At the EAM (force field) level, Ti2Co2Al (space group Immm) (remark: doubtful: it relaxed to a cell whose proportions differ from the given one's by over 8%) shows an average volume per atom of 15.4 Å^3/atom.
According to GFN1-xTB (tight binding), AlIn4P4Sb (space group Imm2, No. 44) (at 4 GPa) has an average volume per atom of 25.1 Å^3/atom.
At the PET-MAD-S 1.6 (machine-learned potential) level, BiSrPbSbO6 (space group F-43m, No. 216) shows an average volume per atom of 15.2 Å^3/atom.
According to DFT-PBEsol, ZnHg3S4 (space group Amm2, No. 38) (Imm2 site ordering) has an average volume per atom of 23.8 Å^3/atom.